Calculated properties

formula  symmetry  system  theory  remark  result
(110)-oriented Cs$_{5}$HF$_{4}$ surface  I4/m  13.4 Å thick layer  r2SCAN+D3(BJ)-ATM+SOC  -  ionization potential 3.23 eV
Na$_{3}$H$_{2}$I  -  slab cut parallel to the (100) plane, about 9 Å thick, orientation given in the ordered crystal's axes, with potassium in place of the outermost sodium  PBEsol  -  electron affinity 0.83 eV
VCrPd$_{6}$  P4/mmm  neutral C in an interstitial position ($\mathrm{C_{i}}$), cell size N$_{atoms}$ = 32  r2SCAN  -  density of states within about 0.4 eV of the Fermi level 0.898 states/eV per atom; spin polarisation near the Fermi level 54.03 %; net spin moment of the cell 17.82 μB; largest spin moment on one atom 3.495 μB
cubic SrTiO$_{3}$  -  Sr-site Ca (CaSr), 1 out of 8  r2SCAN  doubtful: the cell's symmetry or starting geometry may have kept it from a lower structure  lattice constant a 3.900 Å; mean distance from the doped site to its 12 nearest neighbours 2.737 Å; change in volume per atom -0.515 %
(010)-oriented Ga$_{2}$AlP$_{3}$ surface  Cc  5.8 Å thick layer  vdW-DF-cx  -  ionization potential 5.56 eV
Hf$_{4}$NbMoC$_{5}$N  P1  -  r2SCAN+SOC  doubtful: it includes the strain energy of another functional's geometry  energy of mixing from Hf4NbMoN6 and Hf4NbMoC6 in the Amm2 structure -3.537 meV/atom
LaZrSi  P4/nmm  (100) surface, 8.5 Å film  PBEsol  -  density of states within about 0.2 eV of the Fermi level 0.983 states/eV per atom
Cs$_{2}$CaMgBi$_{2}$  P$\bar{4}$m2  -  PBEsol  -  hole mass (harmonic mean over directions) 0.664 m_e
(001)-oriented TaTi$_{2}$O$_{6}$ surface  P4$_{2}$/mnm  13.4 Å thick layer  r2SCAN  -  work function 3.17 eV
Sc$_{2}$IrAg  P4/mmm  Ag-site Pt (PtAg), 1 out of 8  HSE06  -  substitution energy -2.45 eV
CdHgSTe  Pm  -  HSE06  -  calculated widest gap near the Fermi level 0.473 eV; calculated gap between filled and empty levels 0.473 eV
Ti$_{2}$Co$_{6}$B  Fm$\bar{3}$m  Co-site Pd (PdCo), 1 out of 24  PBEsol  -  substitution energy 0.18 eV